Computed values

Formula  Space group  Case  Theory  Remark  Result
β-Si3N4(0001) with 6.0 OH and 6.0 NH per nm², carrying the product of O-H* + MoF6 → O-MoF5* + HF  -  H2 adsorbed, 1.50 nm² cell  transition-state theory on r2SCAN+rVV10  not checked against measurements; the slab has a lower form  log10 of the prefactor of molecular desorption in s⁻¹ (250 °C) 12.6; log10 of the rate constant of molecular desorption in s⁻¹ (250 °C) 12.9; log10 of the rate constant of molecular desorption in s⁻¹ (350 °C) 12.9; log10 of the rate constant of molecular desorption in s⁻¹ (450 °C) 12.8
AlN(0001) surface terminated by NH₂ on three quarters of the top Al and by NH₃ on the remaining quarter  -  reaction N-H* + Hf(MeCp)2Me2 → N-Hf(MeCp)Me2* + MeCpH (Hf(MeCp)2Me2 = dimethylbis(methylcyclopentadienyl)hafnium), 1.00 nm² cell, gas at 10 Pa  transition-state theory on HSE06-D3(BJ)//r2SCAN+rVV10  r2SCAN+rVV10 missed its lab check on sticking probabilities; a higher saddle may lie on the way; a lower path may exist; crowded by its periodic images; the polar slab has an unscreened field; with estimated vibrations  log10 of the net rate per site in s⁻¹, ignoring competing reactions (150 °C) -23.4; log10 of the net rate per site in s⁻¹, ignoring competing reactions (250 °C) -19.3; log10 of the net rate per site in s⁻¹, ignoring competing reactions (350 °C) -16.6; log10 of the net rate per site in s⁻¹, ignoring competing reactions (450 °C) -14.5
an adlayer of OH on Si-terminated NbSi2(10-12)  -  1.53 nm² cell  rev-vdW-DF2  lies above a mixture of thinner and denser layers in rev-vdW-DF2  work function (5.9 per nm²) 4.03 eV; mean Bader charge per adsorbate (5.9 per nm²) -0.80 e
InGaZnO4  P2/m  Mg on Zn's site next to interstitial H, Ga and Zn ordered in rows, charge +1  r²SCAN  such values missed their lab check, which had only other elements  initial-state Zn 2p binding-energy shift from the perfect crystal (one atom 2.7 Å from the defect's centre) 0.69 eV; initial-state Ga 2p binding-energy shift from the perfect crystal (one atom 2.7 Å from the defect's centre) 0.62 eV; initial-state In 3d binding-energy shift from the perfect crystal (one atom 3.0 Å from the defect's centre) 0.47 eV; initial-state Ga 2p binding-energy shift from the perfect crystal (one atom 3.3 Å from the defect's centre) 0.66 eV; initial-state Ga 2p binding-energy shift from the perfect crystal (one atom 3.9 Å from the defect's centre) 0.40 eV; initial-state Zn 2p binding-energy shift from the perfect crystal (one atom 3.9 Å from the defect's centre) 0.40 eV
α-Al2O3  R-3c  interstitial C, net spin 1 μB at charge +1 and 0 μB at charge 0, in a metastable form at charge 0  DD-r2SCAN  one charge is never the lowest (negative U); one vibration describes it poorly; such values missed their lab check  Huang Rhys factor (charge +1, from the geometry of charge 0) 26; effective phonon energy (charge +1, along the +1/0 configuration coordinate) 90 meV; Huang Rhys factor (charge 0, from the geometry of charge +1) 45; effective phonon energy (charge 0, along the +1/0 configuration coordinate) 68 meV; emission width at 0 K (hole capture at charge 0) 0.58 eV
NiCp adsorbed on Al/Ni-terminated NiAl(110) precovered with 2.1 I per nm²  -  0.94 nm² cell  optB88-vdW//rev-vdW-DF2  the same calculation in rev-vdW-DF2 missed its lab check on clean surfaces  formation energy (against Ni(s), CH4(g) and H2(g)) 4.79 eV; change in adsorption energy from the clean surface (positive if weaker) -0.14 eV
a Ge dangling bond (backed by three Ge) near the interface of Al2O3 on Ge(001)  -  0.7 Å into the Ge from interface 1, the upper (001) face of Ge against Al2O3, total charge 0, reaction: Ge• + H2O → Ge-OH + H  r2SCAN+rVV10  one path at one site in one model; the released atom ends up bonded, not free; the start is hardly a minimum; not checked against measurements  forward barrier 0.01 eV
m-HfO₂  -  Ru substituting for Hf, charge -3, spin 1/2, about C1 symmetry, nucleus: O with 3 Hf at 2.04 to 2.13 Å, 3.14 Å from the atom with the most spin  r2SCAN on HSE06 geometries  this charge is never the stable one; in a test radical the isotropic part was over 25% off the all-electron value  isotropic ¹⁷O hyperfine coupling a -2.51 MHz; axial ¹⁷O hyperfine coupling b (A∥ = a + 2b) -0.61 MHz
unsupported 6-cation-layer slab model of the rutile (P42/mnm) TiO₂ (100) surface  -  2×2 cell, with 3 NH3 taken up on each face per 54 Å² cell  r2SCAN+rVV10  not checked against measurements; sensitive to the arrangement of H; the k-mesh can miss a band edge  ionisation energy (mean of both faces) 5.01 eV; electron affinity (mean of both faces) 2.49 eV; calculated band gap (counting any surface states) 2.5 eV
decomposition of adsorbed Zn(C₂H₅)₂F to adsorbed Zn(C₂H₅)F and adsorbed C₂H₅ on the Rh(111) surface  -  -  harmonic transition-state theory on r2SCAN+rVV10//rev-vdW-DF2  the same calculation in rev-vdW-DF2 missed its lab check on barriers; no saddle, as the path falls straight to the products; the slab's lower magnetic state isn't used; a reactant or product has no intact minimum; further bonds break past the saddle  log10 of the backward rate constant in s⁻¹ (300 °C, per site at unit coverages) 8.9
dissociative ionization of gaseous SbH₂(SH) to SbH₂⁺ + SH + 2e⁻ by electron impact  -  -  r2SCAN-D4//ωB97X-D3(BJ)  not checked against measurements  thermochemical threshold energy at 0 K 11.32 eV
hydroxylated m-ZrO₂(1̄11), bridging OH coverage 4.5 nm⁻²  -  reaction [C2H5O]* + Ru(EtCp)2 → EtCp* + [C2H5O]Ru(EtCp) (Ru(EtCp)2 = bis(ethylcyclopentadienyl)ruthenium) at a full inhibitor layer of ethanol (bound by EtOH + OH* → C2H5O* + H2O; 4.5 per nm²), less one molecule per cell,, 1.33 nm² cell, gas at 10 Pa  transition-state theory on ωB97M-V//r2SCAN+rVV10  not checked against measurements; a higher saddle may lie on the way; from a constrained structure, not a true saddle; the constraint may raise the top; with estimated vibrations  log10 of the rate constant of the reaction from the adsorbed state in s⁻¹ (250 °C) -28.9
adsorbate-free Ru(0001)  -  surface Ru atom (bonded to 9 Ru, and to 2 C of the adsorbate; level with the adsorbate-free surface's top heavy atom; one of 2 alike) beside intact adsorbed pyridine, coverage 0.99 per nm²  RPBE ΔSCF on r2SCAN+rVV10 geometries  its lab check passed, but had no case like this  core-level Ru 3d5/2 binding energy (from the Fermi level, calibrated to one measured line) 279.75 eV; core-level Ru 3d5/2 binding-energy shift (relative to the substrate's own line) -0.24 eV
gas-phase reaction HfCpCl3 + HOSiH2OSiH2OH → Hf(OSiH2OSiH2OH)CpCl2 + HCl  -  path: proton relay through the neighboring OH; second reactant: a molecular model of a pair of neighbouring silanols; surface modeled: silica  ωB97M-V//ωB97X-D3(BJ)  not checked against measurements; the direct proton transfer may be lower  activation enthalpy at 298 K (from separated reactants, singlet path) -4.1 kJ/mol
diamond cubic Si  Fd-3m  vacancy of Si next to interstitial H, net spin 0 μB at charge +1 and 1 μB at charge 0  HSE  other motions may carry the capture; such barriers missed their lab check, and real ones can be far lower  Marcus capture barrier (electron capture at charge +1) 1.05 eV
clean copper (111) surface  -  reaction Hf(NEtMe)4 → C12H31HfN4* + H* (by C-H scission; Hf(NEtMe)4 = tetrakis(ethylmethylamido)hafnium) at a full inhibitor layer of butanethiol (bound by BuSH → C4H9S* + ½ H2; 6.1 per nm²), less one molecule per cell,, 1.48 nm² cell  r2SCAN+rVV10  an unconfirmed saddle  reacting C-H distance at the transition state 1.72 Å; reacting H-Cu distance at the transition state 2.99 Å; reacting C-Cu distance at the transition state 2.10 Å
a-Ta₂O₅ with a surface OH coverage of 4.7 per nm²  -  reaction Hf(OiPr)4 → Hf(OiPr)3* + OiPr* (Hf(OiPr)4 = tetraisopropoxohafnium), 1.27 nm² cell, gas at 10 Pa  transition-state theory on rev-vdW-DF2//r2SCAN+rVV10  this method missed its lab check on sticking probabilities; crowded by its periodic images; one patch of a glass that a learned potential made; the adsorbed molecule has a nearly broken bond; the product can fall back, so it assumes a further step that takes 1 s; the saddle may be that of another motion; the slab has a lower form; with estimated vibrations  log10 of the net rate per site in s⁻¹, ignoring competing reactions (150 °C) 4.1; log10 of the net rate per site in s⁻¹, ignoring competing reactions (250 °C) 4.0; log10 of the net rate per site in s⁻¹, ignoring competing reactions (350 °C) 2.1; log10 of the net rate per site in s⁻¹, ignoring competing reactions (450 °C) -0.8
reaction SiN(CH3)2* + H* → HN(CH3)2* + Si* on Si-terminated TiSi(210) (axes b < c < a)  -  -  r2SCAN+rVV10//rev-vdW-DF2  the same calculation in rev-vdW-DF2 missed its lab check; the saddle is only one stage's, and another may be higher; DFT didn't follow the whole path  activation barrier from the separately adsorbed reactants 1.21 eV
Nb  Im3̄m, cubic  O at a vacancy trap site, O next to 5 Nb, including the vacancy's formation, O taken from O2 gas  PBEsol on rescaled r2SCAN geometries  not checked against measurements  solution energy (without zero-point energy) -1.96 eV; solution energy (with zero-point energy from r2SCAN) -1.93 eV
wurtzite-type AlN with indium on 16.7% of the cation sites, filling adjoining basal planes sequentially  -  stress-free, Al40In8N48 cell  DFT-LDA  the same calculation in r2SCAN+rVV10 missed its lab check  electromechanical coupling kt² 5.8 %
4H-SiC  -  Mg substituting for Si paired with a C-on-Si antisite defect, 4H polytype, charge 0, C1 but nearly Cs symmetry, atom: the defect's C, with 3 C as neighbours  r²SCAN  the ground state's spin is unsure  single-atom (Einstein) wavenumber (stiffest axis, with all other atoms held) 982 cm-1; single-atom (Einstein) wavenumber (middle axis, with all other atoms held) 798 cm-1; single-atom (Einstein) wavenumber (softest axis, with all other atoms held) 611 cm-1
elementary step AlI₃* + CuCl* → AlClI₃* + Cu* on Al-terminated θ-CuAl₂(001)  -  -  optB88-vdW//rev-vdW-DF2  the same calculation in rev-vdW-DF2 missed its lab check; further bonds break past the saddle; the top lies below the separated reactants or products  activation barrier from the separately adsorbed reactants 0.12 eV
amorphous Si₃₆N₂₂C₂₈H₅₄ (SiCN:H, [H] = 39 at.%)  -  reaction Si-N + H2 → Si-H + H-N of one molecule with one Si-N bond, lowest found in a search over such bonds  rev-vdW-DF2 on r2SCAN+rVV10 geometries  the same calculation in r2SCAN+rVV10 missed its lab check on reaction energies; the glass is a bond-switching model  reaction energy (from the free gas and the empty glass, negative if favourable) -0.67 eV
amorphous In-Ga-Zn oxide (In:Ga:Zn = 2:1:1)  -  Ga atom (bonded to 4 O; 3.01 Å from the defect) at an O vacancy holding two H (charge +2; as one H on metal and a hydroxyl; the missing O was bonded to 1 In, 1 Ga and 1 Zn; nearest metals Ga at 1.8 Å, Zn at 2.1 Å, In at 2.1 Å, Ga at 3.0 Å and Zn at 3.6 Å)  HSE06 on r2SCAN geometries  such values missed their lab check; a learned potential made the glass; includes a lasting rearrangement of the glass  quadrupole coupling C_Q of ⁷¹Ga 25.5 MHz
Cl-substituted SnO₂ (P42/mnm, O-site dopant fraction x = 3.12%, N_Cl = 1.7×10²¹ cm⁻³)  -  periodic array of neutral dopants, at the undoped r2SCAN lattice, site symmetry mm2, no spin-orbit coupling  HSE06 on r2SCAN geometries  not checked against measurements; another form is close in energy, and other methods may prefer it  band velocity relative to the undoped band's (corrected for the array's band folding, at the Fermi surface) 1; spectral weight kept by the unfolded band (at the Fermi surface) 96 %; share of the band on Cl (at the Fermi surface) 1.9 %; share of the band on the replaced atom before doping (at the Fermi surface) 1.5 %
Hf(NH₂)Cl₂(ads) → HfCl₂(ads) + NH₂(ads) on mixed-terminated (Hf/N) HfN(100)  -  -  r2SCAN+rVV10//rev-vdW-DF2  the same calculation in rev-vdW-DF2 missed its lab check  activation barrier from the adsorbed reactant 1.03 eV
monoclinic (P21/c) ZrO2 with La on 12.5% of the cation sites and F on 6.25% of the anion sites  -  stress-free, one quasi-random Zr28La4O60F4 cell  r²SCAN  -  mean static permittivity (at fixed strain) 21.2; lowest principal static permittivity (at fixed strain) 19.0; middle principal static permittivity (at fixed strain) 21.0; highest principal static permittivity (at fixed strain) 23.6
orthorhombic (Pca2_1) Hf₀.₅Zr₀.₅O₂(001) ferroelectric capacitor with Rh(110) electrodes at zero bias  -  8 cation planes thick, ordered alloy, fcc Rh strained to fit the film, abrupt single-domain model, polarization counted from cubic fluorite  LDA on r2SCAN+rVV10 geometries  the same calculation in r2SCAN+rVV10 missed its lab check; includes any change in the interface's bonding  change in the electron barrier on polarization switching (pointing away from the electrode minus toward it) -0.10 eV
NH-functionalized TiN(111) with all sites of the next N plane taken by NH  -  reaction N-H* + MoCl5 → N-MoCl4* + HCl, 0.93 nm² cell  r2SCAN+rVV10  this method missed its lab check on barriers; a lower path may exist; crowded by its periodic images; the adsorbed molecule is an ion  activation barrier (from the adsorbed state) 1.45 eV
(101)-oriented α-cristobalite SiO₂ with 4.9 single surface silanol groups per square nanometer  -  etch step (*O)3SiBr + HCl(g) → (*O)3SiCl + HBr(g) (HCl replacing Br), 1.63 nm² cell  r2SCAN+rVV10  charges from the smooth valence density  Bader charge of the reacting Si atom at the transition state 3.05 e; Bader charge of the reacting Br atom at the transition state -0.43 e; Bader charge of the reacting Cl atom at the transition state -0.54 e; Bader charge of the reacting H atom at the transition state 0.35 e
dissociative electron ionisation of isolated AlCl₂(OCH₂CF₃) (products: AlCl₂, rearranged OCH₂CF₃⁺, 2 e⁻)  -  -  ωB97M-V//ωB97X-D3(BJ)  not checked against measurements  thermochemical threshold energy at 0 K 12.88 eV
amorphous multicomponent oxide with In, Ga and Zn cations in a mole ratio of 10:1:1  -  Zn atom (bonded to 4 O; to 5 O without the defect; 2.13 Å from the defect) at an O vacancy (charge 0; the missing O was bonded to 2 In and 1 Zn; nearest metals In at 1.7 Å, In at 1.9 Å, Zn at 2.1 Å, In at 3.4 Å and In at 3.5 Å)  HSE06 on r2SCAN geometries  such values missed their lab check; a learned potential made the glass; it may ionize in a larger cell  quadrupole coupling C_Q of ⁶⁷Zn 19.1 MHz